Simulation summary

Al3Zr (I4/mmm), Ru-on-Al substitution, Wyckoff position 4e (Al), D0_23 phase by RPBE + defect scattering theory (remark: not checked against measurements) → direction-averaged residual resistivity per atomic percent in the dilute limit 70.6 μΩ cm per at.%